Relaxed structures from a DFT study of a Si vacancy near the interface of SiO2 on the polar faces of 4H-SiC (model 3)

They can include metastable forms and reference structures, such as a clean host or a free molecule. Learned potentials proposed many of the starting structures, and made any amorphous part.

A periodic cell (C91H8O62Si118, net moment 2 μB), relaxed in r2SCAN:
279
Lattice="11.0972 0 0 -0.4268 11.089 0 -0.2774 0.1456 26.3739" pbc="T T T"
C 4.125 4.498 0.591
C 3.277 7.487 0.581
C 0.039 0.055 0.73
C 8.033 0.791 0.656
C 5.031 1.528 0.682
C 1.96 2.187 0.734
C 10.13 3.015 0.711
C 7.136 3.766 0.663
C 1.156 5.224 0.727
C 6.314 6.711 0.743
C 5.511 9.647 0.662
C 9.3 5.968 0.778
C 0.334 8.175 0.774
C 8.511 8.988 0.805
C 2.417 10.412 0.824
Si 3.717 2.754 1.218
Si 9.773 1.266 1.258
Si 6.739 2.029 1.295
Si 0.727 3.5 1.318
Si 8.85 4.244 1.306
Si 5.852 4.984 1.29
Si 2.867 5.741 1.251
Si 8.031 7.207 1.325
Si 5.016 7.944 1.288
Si 4.191 10.887 1.265
Si -0.103 6.459 1.351
Si 2.03 8.66 1.359
Si 10.231 9.449 1.389
Si 7.175 10.188 1.356
Si 1.626 0.547 1.602
C 3.724 2.762 3.149
C 9.73 1.278 3.184
C 6.729 2.023 3.184
C 0.748 3.5 3.212
C 8.856 4.238 3.2
C 5.861 4.982 3.179
C 2.886 5.732 3.162
C -0.096 6.461 3.235
C 8.018 7.219 3.211
C 5.012 7.943 3.184
C 2.04 8.668 3.246
C 7.166 10.166 3.227
C 4.171 10.89 3.182
C 10.178 9.428 3.267
C 1.615 0.545 3.391
Si 6.301 0.3 3.836
Si 8.44 2.511 3.824
Si 5.438 3.257 3.804
Si 2.46 4.003 3.811
Si 10.566 4.737 3.845
Si 7.58 5.478 3.821
Si 4.585 6.217 3.815
Si 6.727 8.435 3.833
Si 3.745 9.171 3.845
Si 3.345 1.048 3.868
Si 0.312 1.794 3.89
Si 1.612 6.945 3.855
Si 9.727 7.699 3.862
Si 0.767 9.889 3.929
Si 8.881 10.655 3.859
C 6.301 0.296 5.731
C 8.438 2.514 5.725
C 5.443 3.257 5.705
C 2.464 4.001 5.716
C 10.575 4.74 5.74
C 7.584 5.478 5.717
C 4.589 6.218 5.713
C 1.613 6.952 5.748
C 6.727 8.43 5.726
C 3.742 9.175 5.741
C 3.33 1.043 5.755
C 0.321 1.786 5.77
C 9.721 7.698 5.753
C 0.76 9.904 5.801
C 8.87 10.65 5.753
Si 6.724 2.025 6.342
Si 8.867 4.245 6.348
Si 5.872 4.987 6.33
Si 1.612 0.554 6.395
Si 9.715 1.287 6.376
Si 3.741 2.771 6.35
Si 0.759 3.511 6.37
Si 2.889 5.722 6.359
Si -0.095 6.468 6.373
Si 8.012 7.202 6.357
Si 5.021 7.939 6.353
Si 2.04 8.674 6.392
Si 10.145 9.417 6.402
Si 7.158 10.15 6.361
Si 4.172 10.895 6.375
C 6.719 2.023 8.228
C 3.729 2.766 8.228
C 8.877 4.25 8.233
C 5.872 4.99 8.213
C 8.018 7.204 8.243
C 5.021 7.937 8.236
C 1.606 0.554 8.293
C 9.717 1.283 8.254
C 0.765 3.507 8.255
C 2.885 5.726 8.264
C -0.089 6.479 8.26
C 2.031 8.679 8.275
C 10.146 9.42 8.295
C 7.158 10.143 8.25
C 4.162 10.892 8.261
Si 7.159 3.758 8.83
Si 10.989 0.058 8.925
Si 8.007 0.786 8.856
Si 4.999 1.54 8.87
Si 2.04 2.284 8.914
Si 10.153 3.006 8.875
Si 4.16 4.484 8.853
Si 1.178 5.234 8.894
Si 9.306 5.982 8.877
Si 6.31 6.715 8.856
Si 3.315 7.45 8.893
Si 0.333 8.195 8.936
Si 8.444 8.917 8.913
Si 5.446 9.658 8.88
Si 2.456 10.398 8.915
C 7.997 0.777 10.729
C 7.171 3.761 10.698
C 4.268 4.367 10.697
C 1.01 5.191 10.741
C 6.325 6.721 10.739
C 3.352 7.623 10.739
C 10.977 0.066 10.839
C 4.982 1.539 10.761
C 2.038 2.282 10.832
C 10.15 2.989 10.761
C 9.32 5.99 10.768
C 8.452 8.911 10.831
C 5.449 9.662 10.77
C 2.446 10.406 10.817
C 0.332 8.217 10.864
Si 6.714 2.03 11.281
Si 8.891 4.253 11.318
Si 5.881 5.003 11.314
Si 1.596 0.556 11.446
Si 9.66 1.294 11.422
Si 0.752 3.509 11.443
Si 8.024 7.167 11.438
Si 5.038 7.918 11.401
Si 7.155 10.149 11.385
Si 4.162 10.889 11.398
Si 3.729 2.787 11.501
Si -0.073 6.497 11.482
Si 2.034 8.685 11.512
Si 10.142 9.442 11.514
C 6.707 2.006 13.091
C 8.906 4.265 13.145
C 5.836 4.987 13.124
C 1.595 0.585 13.332
C 9.603 1.307 13.341
C 0.72 3.525 13.333
C 5.019 7.88 13.273
C 7.133 10.122 13.259
C 4.178 10.884 13.288
C -0.069 6.495 13.393
C 8.013 7.117 13.368
C 3.775 2.785 13.488
C 2.072 8.709 13.452
C 10.14 9.465 13.48
Si 6.314 0.342 13.772
Si 3.345 1.018 13.943
Si 0.225 1.789 13.854
Si 8.277 2.659 13.859
Si 5.638 3.301 13.898
Si 10.517 4.768 13.907
Si 7.524 5.27 13.889
Si 4.66 6.148 13.919
Si 6.733 8.369 13.852
C 2.857 5.673 13.96
Si 9.698 7.69 14.022
Si 3.846 9.159 13.976
Si 8.768 10.674 14.001
Si 1.589 7.027 14.145
Si 0.79 9.988 14.074
Si 2.371 3.874 14.183
C 7.16 3.731 15.111
O 6.431 0.574 15.388
O 0.03 1.803 15.465
O 10.256 4.848 15.544
O 5.099 5.999 15.503
H 9.674 7.656 15.504
O 6.713 8.325 15.479
O 3.38 0.831 15.57
O 4.212 9.133 15.613
O 8.447 10.71 15.636
O 0.984 10.218 15.719
O 2.003 3.505 15.781
O 1.52 7.324 15.777
H 7.164 3.732 16.197
Si 5.552 8.785 16.512
Si 7.1 11.139 16.456
Si 2.365 0.122 16.615
Si 0.92 2.547 16.582
Si 10.528 4.846 17.139
Si 4.774 6.102 17.074
O 3.205 5.943 17.307
Si 1.826 6.751 17.259
O 6.285 10.001 17.297
O 1.605 1.341 17.393
O 7.898 1.241 17.464
O -0.117 3.34 17.538
O 0.685 5.71 17.603
O 5.244 7.584 17.551
O 2.718 10.487 17.818
O 5.495 4.908 17.863
O 9.341 5.521 18.016
O 1.834 7.786 18.499
Si 7.595 1.683 18.967
O 7.028 3.194 19.03
Si 5.713 4.109 19.245
O 10.495 7.642 19.448
Si 2.578 10.512 19.433
Si 9.617 6.261 19.457
O 4.456 3.166 19.637
O 6.528 0.686 19.691
O 8.991 1.621 19.787
Si 0.896 8.203 19.763
O 3.834 9.606 19.929
O 1.154 9.813 19.852
O 8.159 6.651 20.013
O 3.064 0.924 20.058
O 5.968 5.197 20.411
O 10.406 5.154 20.359
O 5.871 7.856 20.525
Si 3.84 2.166 20.766
Si 6.765 6.544 20.815
Si 4.772 8.923 21.053
O 1.32 7.622 21.224
Si 6.277 0.592 21.303
Si 9.047 1.69 21.395
O 5.021 1.531 21.679
O 2.914 3.035 21.758
Si 10.351 4.486 21.829
O 5.583 10.15 21.758
O 9.4 3.186 21.853
O 10.129 0.658 21.994
O 7.602 1.224 21.989
O 2.784 5.691 22.094
O 3.8 8.121 22.055
Si 2.457 7.266 22.32
O 0.69 4.127 22.448
O 7.119 6.41 22.392
Si 2.292 4.243 22.627
O 9.656 5.573 22.781
O 8.744 9.634 23.245
Si 8.27 6.005 23.442
Si 9.506 11.055 23.434
O 2.01 7.587 23.88
O -0.121 11.018 24.1
O 2.711 4.184 24.207
O 8.682 7.283 24.323
Si 8.063 8.744 24.415
O 9.035 0.833 24.453
O 7.783 4.91 24.495
O 6.456 8.617 24.51
O 5.287 4.137 24.594
O 7.145 2.43 24.651
O 4.085 6.407 24.748
O 3.964 9.111 24.677
O 5.964 11.103 24.652
Si 3.924 4.824 25.099
Si 3.175 7.731 25.053
Si 7.597 0.992 25.177
Si 6.764 3.878 25.186
Si 5.39 9.675 25.18
Si 0.826 0.393 25.549
O 1.366 1.968 25.687
O 8.539 9.453 25.78
O 1.75 10.548 25.772
H 4.761 1.656 25.957
H 9.885 3.184 25.987
H 0.825 5.365 26.002
H 6.053 6.856 26.022
H 9.06 6.127 26.064
H 0.057 8.332 26.05

A periodic cell (C91H8O62Si118, charge -2, net moment 2 μB), relaxed in r2SCAN:
279
Lattice="11.0972 0 0 -0.4268 11.089 0 -0.2774 0.1456 26.3739" pbc="T T T"
C 4.123 4.498 0.593
C 3.274 7.487 0.577
C 0.035 0.055 0.729
C 8.03 0.791 0.657
C 5.028 1.528 0.682
C 1.957 2.187 0.734
C 10.128 3.014 0.711
C 7.134 3.766 0.665
C 1.153 5.223 0.726
C 6.312 6.711 0.742
C 5.509 9.647 0.661
C 9.297 5.968 0.777
C 0.332 8.176 0.774
C 8.509 8.988 0.806
C 2.414 10.412 0.821
Si 3.715 2.753 1.226
Si 9.77 1.267 1.267
Si 6.735 2.029 1.303
Si 0.724 3.5 1.325
Si 8.849 4.244 1.314
Si 5.85 4.985 1.298
Si 2.864 5.74 1.257
Si 8.029 7.206 1.331
Si 5.013 7.943 1.293
Si 4.187 10.887 1.272
Si -0.106 6.458 1.358
Si 2.027 8.661 1.364
Si 10.229 9.448 1.397
Si 7.173 10.187 1.363
Si 1.624 0.547 1.605
C 3.721 2.761 3.147
C 9.728 1.278 3.184
C 6.726 2.023 3.184
C 0.745 3.5 3.21
C 8.854 4.237 3.199
C 5.859 4.982 3.178
C 2.884 5.732 3.159
C -0.098 6.461 3.233
C 8.016 7.219 3.209
C 5.009 7.943 3.181
C 2.038 8.668 3.242
C 7.164 10.166 3.227
C 4.168 10.889 3.18
C 10.175 9.429 3.266
C 1.612 0.545 3.389
Si 6.299 0.3 3.846
Si 8.438 2.511 3.834
Si 5.436 3.257 3.814
Si 2.457 4.002 3.82
Si 7.578 5.477 3.83
Si 4.583 6.217 3.824
Si 6.724 8.434 3.842
Si 3.342 1.047 3.877
Si 0.311 1.794 3.9
Si 10.565 4.738 3.855
Si 1.61 6.945 3.863
Si 9.725 7.698 3.872
Si 3.742 9.17 3.855
Si 0.765 9.889 3.938
Si 8.878 10.655 3.869
C 6.298 0.296 5.731
C 8.436 2.514 5.725
C 5.441 3.257 5.703
C 2.462 3.999 5.71
C 10.574 4.74 5.739
C 7.583 5.478 5.715
C 4.588 6.217 5.707
C 1.611 6.952 5.743
C 6.724 8.43 5.725
C 3.739 9.173 5.74
C 3.328 1.041 5.753
C 0.32 1.787 5.77
C 9.719 7.698 5.752
C 0.758 9.904 5.8
C 8.868 10.65 5.753
Si 5.869 4.987 6.344
Si 1.61 0.553 6.409
Si 9.714 1.288 6.388
Si 6.72 2.025 6.354
Si 3.737 2.77 6.364
Si 0.76 3.513 6.385
Si 8.867 4.246 6.361
Si 2.888 5.721 6.371
Si -0.094 6.469 6.387
Si 8.009 7.202 6.369
Si 5.016 7.935 6.368
Si 2.037 8.67 6.407
Si 10.143 9.416 6.414
Si 7.154 10.149 6.373
Si 4.169 10.892 6.388
C 6.716 2.023 8.227
C 3.727 2.764 8.224
C 8.877 4.25 8.233
C 5.87 4.99 8.208
C 2.886 5.723 8.246
C 8.016 7.204 8.243
C 5.015 7.932 8.235
C 1.605 0.553 8.293
C 9.716 1.285 8.254
C 0.767 3.51 8.255
C -0.089 6.481 8.258
C 2.027 8.675 8.274
C 10.143 9.421 8.295
C 7.154 10.142 8.25
C 4.159 10.889 8.261
Si 7.156 3.761 8.844
Si 10.989 0.059 8.936
Si 8.005 0.786 8.865
Si 4.993 1.54 8.884
Si 2.041 2.288 8.926
Si 10.158 3.012 8.889
Si 4.156 4.486 8.882
Si 1.188 5.242 8.921
Si 9.308 5.983 8.891
Si 6.303 6.711 8.868
Si 3.305 7.438 8.929
Si 0.333 8.193 8.948
Si 8.441 8.916 8.923
Si 5.438 9.649 8.895
Si 2.453 10.391 8.93
C 7.999 0.776 10.727
C 7.178 3.761 10.7
C 4.258 4.376 10.688
C 1.036 5.211 10.743
C 6.316 6.717 10.738
C 3.327 7.577 10.744
C 10.977 0.067 10.838
C 4.983 1.527 10.762
C 2.04 2.287 10.831
C 10.16 2.992 10.765
C 9.314 5.995 10.769
C 8.449 8.909 10.829
C 5.449 9.649 10.773
C 2.439 10.406 10.819
C 0.329 8.218 10.861
Si 6.711 2.031 11.279
Si 8.893 4.254 11.32
Si 5.85 4.993 11.309
Si 1.602 0.563 11.448
Si 9.663 1.3 11.422
Si 0.771 3.539 11.446
Si 8.011 7.16 11.438
Si 4.997 7.894 11.398
Si 7.148 10.145 11.383
Si 4.161 10.882 11.398
Si 3.739 2.814 11.49
Si -0.057 6.485 11.479
Si 2.053 8.658 11.503
Si 10.144 9.437 11.514
C 6.707 2.003 13.087
C 8.902 4.267 13.146
C 5.827 4.987 13.12
C 1.594 0.585 13.332
C 9.604 1.306 13.337
C 0.718 3.525 13.334
C 5.011 7.875 13.274
C 7.132 10.122 13.254
C 4.175 10.883 13.287
C -0.072 6.494 13.387
C 8.005 7.117 13.364
C 2.073 8.701 13.448
C 3.775 2.789 13.479
C 10.14 9.461 13.476
Si 6.309 0.341 13.759
Si 0.23 1.8 13.849
Si 6.718 8.362 13.838
Si 3.346 1.034 13.932
Si 8.275 2.661 13.853
Si 5.627 3.305 13.881
Si 10.524 4.771 13.892
Si 7.504 5.268 13.878
C 2.857 5.677 13.94
Si 4.588 6.124 13.924
Si 9.701 7.677 14.011
Si 3.84 9.147 13.965
Si 8.77 10.672 13.988
Si 1.638 6.973 14.129
Si 0.801 9.974 14.06
Si 2.393 3.958 14.158
C 7.155 3.723 15.105
O 6.426 0.569 15.382
O 0.021 1.787 15.464
O 10.268 4.848 15.542
O 5.209 6.026 15.491
H 9.658 7.657 15.493
O 6.728 8.367 15.472
O 3.386 0.831 15.567
O 4.209 9.135 15.616
O 8.451 10.717 15.632
O 0.981 10.218 15.715
O 2.005 3.482 15.769
O 1.433 7.369 15.77
H 7.159 3.73 16.19
Si 7.098 11.133 16.437
Si 5.556 8.793 16.499
Si 2.363 0.123 16.594
Si 0.931 2.54 16.558
Si 4.791 6.124 17.026
Si 10.562 4.838 17.121
Si 1.82 6.768 17.204
O 3.219 5.993 17.258
O 6.284 10.01 17.302
O 1.601 1.33 17.392
O 7.893 1.237 17.459
O -0.102 3.331 17.536
O 0.71 5.703 17.62
O 5.268 7.595 17.554
O 2.719 10.491 17.811
O 5.469 4.923 17.868
O 9.366 5.505 18.014
O 1.837 7.785 18.482
Si 7.584 1.687 18.95
O 7.011 3.195 19.03
Si 5.698 4.12 19.23
Si 9.633 6.251 19.441
Si 2.576 10.509 19.415
O 10.499 7.638 19.458
O 4.448 3.172 19.648
O 6.522 0.691 19.691
Si 0.91 8.193 19.74
O 8.975 1.629 19.787
O 3.834 9.607 19.929
O 1.159 9.806 19.856
O 8.171 6.636 20.007
O 3.063 0.917 20.065
O 5.969 5.194 20.413
O 10.413 5.154 20.371
O 5.889 7.861 20.523
Si 3.836 2.161 20.763
Si 6.775 6.539 20.799
Si 4.779 8.921 21.039
O 1.335 7.615 21.211
Si 6.272 0.593 21.299
Si 9.036 1.693 21.39
O 5.016 1.529 21.684
O 2.909 3.023 21.767
Si 10.352 4.484 21.833
O 5.584 10.149 21.753
O 9.399 3.184 21.861
O 10.119 0.659 21.992
O 7.595 1.224 21.992
O 3.816 8.108 22.047
O 2.788 5.683 22.096
Si 2.467 7.262 22.308
O 7.127 6.408 22.381
O 0.689 4.122 22.458
Si 2.293 4.237 22.63
O 9.66 5.563 22.798
O 8.742 9.636 23.245
Si 8.268 6.004 23.439
Si 9.5 11.06 23.434
O 2.017 7.587 23.869
O -0.127 11.025 24.099
O 2.71 4.181 24.211
O 8.678 7.285 24.317
Si 8.059 8.746 24.415
O 9.028 0.835 24.452
O 7.771 4.913 24.493
O 6.453 8.62 24.506
O 5.283 4.133 24.595
O 7.144 2.432 24.651
O 4.083 6.404 24.746
O 3.965 9.109 24.673
O 5.962 11.104 24.652
Si 3.921 4.822 25.107
Si 3.174 7.729 25.053
Si 7.593 0.994 25.184
Si 6.76 3.878 25.193
Si 5.388 9.675 25.185
Si 0.82 0.394 25.553
O 1.361 1.968 25.684
O 8.534 9.454 25.778
O 1.746 10.55 25.767
H 4.759 1.656 25.958
H 9.883 3.182 25.987
H 0.822 5.364 26.001
H 6.052 6.854 26.021
H 9.058 6.125 26.063
H 0.053 8.333 26.05

A periodic cell (C91H8O62Si118), relaxed in r2SCAN:
279
Lattice="11.0972 0 0 -0.4268 11.089 0 -0.2774 0.1456 26.3739" pbc="T T T"
C 4.144 4.503 0.602
C 3.295 7.491 0.588
C 0.061 0.059 0.745
C 8.056 0.795 0.664
C 5.051 1.532 0.695
C 10.157 3.017 0.719
C 7.157 3.771 0.668
C 1.178 5.226 0.743
C 5.528 9.654 0.672
C 1.983 2.189 0.751
C 9.324 5.976 0.779
C 6.336 6.718 0.751
C 0.358 8.179 0.791
C 8.536 8.989 0.809
C 2.436 10.415 0.84
Si 3.738 2.759 1.233
Si 9.797 1.269 1.269
Si 6.761 2.034 1.302
Si 0.752 3.503 1.335
Si 8.876 4.248 1.304
Si 5.873 4.989 1.295
Si 2.888 5.745 1.265
Si 8.056 7.213 1.332
Si 5.035 7.949 1.295
Si 4.209 10.892 1.281
Si -0.078 6.463 1.365
Si 2.052 8.662 1.377
Si 10.254 9.453 1.404
Si 7.198 10.19 1.359
Si 1.648 0.55 1.621
C 9.758 1.281 3.197
C 6.754 2.026 3.19
C 3.749 2.767 3.162
C 0.778 3.503 3.23
C 8.889 4.24 3.199
C 5.888 4.987 3.185
C 2.911 5.734 3.178
C 8.048 7.227 3.217
C 5.034 7.948 3.193
C 7.192 10.167 3.233
C 4.191 10.895 3.199
C -0.066 6.465 3.251
C 2.065 8.669 3.266
C 10.206 9.433 3.284
C 1.642 0.549 3.415
Si 6.326 0.301 3.841
Si 8.467 2.515 3.826
Si 5.464 3.26 3.809
Si 2.489 4.006 3.833
Si 7.615 5.483 3.813
Si 4.61 6.221 3.825
Si 6.749 8.436 3.843
Si 3.371 1.059 3.893
Si 0.339 1.8 3.912
Si 10.598 4.741 3.857
Si 1.643 6.945 3.882
Si 9.758 7.701 3.878
Si 3.768 9.175 3.863
Si 8.905 10.658 3.871
Si 0.797 9.891 3.953
C 6.325 0.294 5.733
C 8.466 2.516 5.725
C 5.477 3.261 5.706
C 2.498 4.004 5.744
C 7.631 5.486 5.696
C 4.619 6.219 5.721
C 6.745 8.428 5.741
C 3.36 1.063 5.788
C 0.35 1.797 5.797
C 10.612 4.744 5.753
C 1.654 6.946 5.785
C 9.761 7.7 5.772
C 3.764 9.179 5.761
C 0.795 9.906 5.832
C 8.894 10.651 5.766
Si 6.751 2.021 6.336
Si 8.902 4.249 6.339
Si 5.923 4.993 6.299
Si 1.641 0.564 6.419
Si 9.739 1.29 6.385
Si 3.784 2.797 6.393
Si 0.794 3.526 6.403
Si 2.936 5.71 6.402
Si -0.055 6.464 6.404
Si 8.045 7.205 6.354
Si 5.031 7.936 6.376
Si 2.074 8.667 6.432
Si 10.173 9.422 6.417
Si 7.177 10.15 6.369
Si 4.196 10.9 6.388
C 5.974 5.006 8.144
C 6.743 2.012 8.214
C 8.92 4.25 8.218
C 8.056 7.215 8.236
C 1.634 0.571 8.315
C 9.736 1.286 8.262
C 3.79 2.81 8.299
C 0.803 3.533 8.305
C 2.956 5.691 8.315
C -0.041 6.468 8.303
C 5.011 7.924 8.272
C 2.062 8.661 8.332
C 10.168 9.43 8.309
C 7.165 10.138 8.258
C 4.178 10.895 8.271
Si 7.208 3.744 8.787
Si 6.347 6.725 8.831
Si -0.09 0.07 8.939
Si 8.022 0.781 8.859
Si 5.026 1.54 8.88
Si 2.082 2.307 8.94
Si 10.18 3.011 8.875
Si 4.345 4.535 8.941
Si 9.331 5.98 8.873
Si 8.46 8.924 8.915
Si 5.445 9.648 8.887
Si 2.472 10.4 8.93
Si 1.257 5.253 8.98
Si 3.306 7.384 8.985
Si 0.341 8.2 8.961
C 7.15 3.73 10.645
C 7.984 0.76 10.734
C 6.291 6.7 10.702
C 4.975 1.544 10.761
C 2.037 2.316 10.845
C 10.154 3.019 10.752
C 9.307 5.981 10.753
C 8.43 8.903 10.827
C 5.386 9.611 10.771
C 2.435 10.392 10.823
C 10.967 0.076 10.851
C 1.291 5.333 10.931
C 3.189 7.219 10.94
C 0.304 8.219 10.88
Si 5.745 4.924 11.079
Si 6.705 2.018 11.273
Si 8.851 4.25 11.284
Si 9.65 1.307 11.434
Si 0.743 3.561 11.435
Si 7.991 7.151 11.406
Si 4.96 7.846 11.393
Si 7.116 10.12 11.385
Si 4.14 10.888 11.402
Si 1.588 0.567 11.457
Si 3.719 2.767 11.544
Si -0.114 6.498 11.493
Si 2.008 8.672 11.521
Si 10.117 9.448 11.522
C 2.536 5.917 11.651
C 5.715 4.952 12.946
C 6.662 1.999 13.084
C 8.84 4.266 13.101
C 2.737 5.744 13.228
C 1.556 0.604 13.336
C 0.642 3.533 13.299
C 7.958 7.109 13.321
C 4.974 7.876 13.254
C 7.091 10.109 13.259
C 4.147 10.89 13.28
C 9.562 1.317 13.37
C -0.134 6.505 13.407
C 2.024 8.749 13.44
C 3.726 2.79 13.481
C 10.101 9.468 13.486
Si 4.52 6.122 13.737
Si 6.279 0.337 13.774
Si 5.57 3.315 13.834
Si 7.422 5.277 13.756
Si 6.681 8.346 13.822
Si 3.31 1.028 13.927
Si 0.189 1.813 13.858
Si 8.211 2.682 13.852
Si 10.434 4.773 13.887
Si 2.32 3.959 13.995
Si 1.583 7.028 14.024
Si 9.635 7.689 14.017
Si 3.805 9.165 13.959
Si 8.726 10.666 14.001
Si 0.751 10.013 14.085
C 7.042 3.804 15.033
O 6.41 0.551 15.392
O 4.652 5.848 15.365
O 6.659 8.216 15.447
O 3.399 0.833 15.546
O 0.07 1.909 15.473
O 10.101 4.802 15.514
H 9.588 7.657 15.499
O 2.013 3.72 15.645
O 4.185 9.142 15.585
O 8.41 10.653 15.636
O 1.805 7.209 15.654
O 0.956 10.275 15.732
H 7.027 3.866 16.116
Si 1.009 2.709 16.513
Si 5.5 8.703 16.468
Si 7.06 11.07 16.456
Si 2.359 0.195 16.605
Si 4.606 5.969 16.978
Si 10.449 4.91 17.088
Si 1.824 6.766 17.213
O 1.709 1.511 17.329
O 6.248 9.903 17.268
O 0.472 5.984 17.412
O 5.138 7.447 17.419
O 7.876 1.161 17.469
O 0.02 3.499 17.52
O 3.091 5.815 17.482
O 5.429 4.791 17.702
O 2.675 10.547 17.821
O 9.269 5.481 18.045
O 1.826 7.84 18.425
Si 7.576 1.664 18.953
O 7.005 3.174 18.962
Si 5.686 4.095 19.14
O 10.503 7.643 19.433
Si 2.567 10.533 19.435
Si 9.616 6.267 19.453
O 4.444 3.169 19.617
O 6.51 0.684 19.696
Si 0.907 8.209 19.725
O 8.973 1.621 19.775
O 3.83 9.621 19.909
O 1.15 9.82 19.851
O 8.18 6.689 20.039
O 3.053 0.935 20.08
O 5.955 5.246 20.24
O 10.43 5.164 20.341
O 5.877 7.885 20.501
Si 3.837 2.185 20.764
Si 6.75 6.551 20.766
Si 4.772 8.943 21.037
O 1.356 7.612 21.176
Si 6.27 0.609 21.31
Si 9.049 1.692 21.383
O 5.023 1.562 21.68
O 2.91 3.054 21.756
O 9.42 3.186 21.826
Si 10.356 4.497 21.811
O 5.567 10.168 21.76
O 10.131 0.663 21.991
O 7.603 1.234 21.985
O 3.812 8.134 22.044
O 2.804 5.7 22.098
O 7.057 6.337 22.349
Si 2.471 7.276 22.302
O 0.69 4.161 22.457
Si 2.295 4.259 22.633
O 9.62 5.574 22.74
O 8.762 9.646 23.25
Si 8.231 5.994 23.401
Si 9.521 11.068 23.438
O 2.026 7.6 23.866
O -0.105 11.038 24.108
O 2.714 4.194 24.213
O 8.65 7.28 24.267
Si 8.073 8.75 24.411
O 9.048 0.838 24.46
O 7.777 4.916 24.488
O 6.466 8.637 24.517
O 5.29 4.13 24.605
O 7.16 2.436 24.656
O 3.975 9.118 24.684
O 5.973 11.117 24.664
O 4.094 6.411 24.754
Si 3.93 4.827 25.107
Si 3.184 7.737 25.051
Si 7.612 1 25.186
Si 6.771 3.881 25.191
Si 5.398 9.687 25.19
Si 0.845 0.398 25.562
O 1.39 1.97 25.704
O 8.577 9.429 25.782
O 1.766 10.549 25.788
H 4.777 1.659 25.97
H 9.923 3.181 25.995
H 0.847 5.365 26.017
H 6.076 6.864 26.03
H 9.088 6.141 26.063
H 0.082 8.338 26.067
